Simulation summary

## VNbO4 (Pmma), Ta substituting for Nb, 1 in 4
PBE0 results
theoretical gap between the highest occupied and lowest unoccupied levels: 2.391 eV
M_tot per cell: 8 μ_B
largest local magnetic moment (spin contribution): 1.528 μ_B

## In3Al3P5Sb (#8), neutral P monovacancy (V_P) (site 1 of 5), cell size N_atoms = 36
r2SCAN+D3(BJ) results
theoretical gap between the highest occupied and lowest unoccupied levels: 0.000 eV

## CaAuAs (#157), neutral Ca monovacancy (V_Ca), cell size N_atoms = 27
hybrid DFT (HSE06) results
theoretical gap between the highest occupied and lowest unoccupied levels: 0.000 eV

## Hg2AsCl2 (#12), neutral Cl monovacancy (V_Cl) (site 2 of 3), cell size N_atoms = 40
hybrid DFT (HSE06) results
theoretical gap between the highest occupied and lowest unoccupied levels: 0.000 eV

## MnV2ZrO6 (#146)
hybrid DFT (HSE06) results
theoretical gap between the highest occupied and lowest unoccupied levels: 2.158 eV
largest local magnetic moment (spin contribution): 4.336 μ_B

## HfPtSi (#62), Fe substitutional on Pt (Fe_Pt), 1/8 substitution
HSEsol results
remark: doubtful: the moment doesn't fit the electron count, so bands are partly filled on this k-mesh
theoretical gap between the highest occupied and lowest unoccupied levels: 0.000 eV
M_tot per cell: 2.5 μ_B
largest local magnetic moment (spin contribution): 2.690 μ_B

## CdHg3Te4 (#160)
DFT (PBEsol) results
theoretical gap between the highest occupied and lowest unoccupied levels: 0.000 eV

## beta-Mn3Al9Si, Cr substitutional on Mn (Cr_Mn), 1/6 substitution
r2SCAN+rVV10 results
remark: doubtful: the moment doesn't fit the electron count, so bands are partly filled on this k-mesh
theoretical gap between the highest occupied and lowest unoccupied levels: 0.000 eV